When a surface As atom (bonded to 2 Ga and In, and to Cl of the adsorbate; 0.6 Å below the adsorbate-free surface's top heavy atom) beside reacted Cl2 (split into Cl (on In) and Cl (on As)) on bare In0.5Ga0.5As(110) surface (θ = 0.69 nm⁻²) is calculated with r2SCAN+rVV10 (remark: the alloy is an ordered stand-in; other products may be lower), the bond length As-Ga is 2.48 Å, the bond length As-In is 2.77 Å and the bond length As-Cl (to the adsorbate) is 2.22 Å.